DFT results

Crystal, Space group, Method, E_f [eV per atom]
SbBiTeSe2, Cm, DFT-LDA, -0.21
LaYCuZn, F-43m, HSE, -0.25